Calculations on neutral interstitial S in CdHg2S3 (space group I-4m2) (vs. pure elements, 30 atoms/cell) with r2SCAN+D4 yield a formation enthalpy of 1.11 eV.